Calculated properties

Pt4Ca3Si2(010) surface (C2/m, no. 12), 6.4-Å-thick slab / r2SCAN / E_surf: 1.16 J/m^2
Zn2Cd2KAs3(11-20) surface (R-3m, no. 166), 10.5-Å-thick slab / HSE12 (remark: doubtful: it includes the strain energy of another functional's geometry) / E_surf: 0.46 J/m^2